r2SCAN meta-GGA predicts that cubic Na4Li8Sn3Bi (Pm-3m) has a net moment of 0.00 μB per atom.

r²SCAN+rVV10 gives trigonal PS2 (P-3m1) a net moment of 0.00 μB per atom.

r2SCAN meta-GGA predicts that trigonal Si16C17 (P31m) has a net moment of 0.00 μB per atom.

r2SCAN meta-GGA gives hexagonal CoBeB (P-62m) (remark: the magnetic order is undecided) a net moment of 0.06 μB per atom.

r2SCAN meta-GGA predicts that orthorhombic BaInO (Pmmm) has a net moment of 0.00 μB per atom.

r2SCAN meta-GGA gives tetragonal TaNb5InSb (P4mm) a net moment of 0.00 μB per atom.

r2SCAN meta-GGA predicts that cubic K2Au (Fm-3m) has a net moment of 0.24 μB per atom.

r2SCAN meta-GGA predicts that wurtzite AlAs (P63mc) has a net moment of 0.00 μB per atom.

r²SCAN+rVV10 gives NaIrSe2 (P63/mmc) a net moment of 0.00 μB per atom.

r²SCAN+U gives monoclinic Co3(C2O4)(SeO3)2 (C2/m) a net moment of 0.00 μB per atom.

r2SCAN meta-GGA predicts that tetragonal TiW4Si3 (I4/mcm) has a net moment of 0.00 μB per atom.

r²SCAN+rVV10 gives tetragonal Rb2TiTe5 (I4/mcm) a net moment of 0.00 μB per atom.